compound, system, theory, mean bond length from Hf to the ligand's sulfuryl O [Å], mean bond length from Hf to hydroxide [Å], mean bond length from Hf to water [Å], number of hydrogen bonds donated to the outer waters, number of hydrogen bonds accepted from the outer waters
aqueous [Hf(CH₃O₃S)(OH)₃(H₂O)₂] complex, "octahedral, singlet, ligand bound by 1 sulfuryl O; ligand, in any protonation state: methanesulfonate", B3LYP-D4/C-PCM with 12 explicit outer waters, 2.193, 2.024, 2.259, 4, 7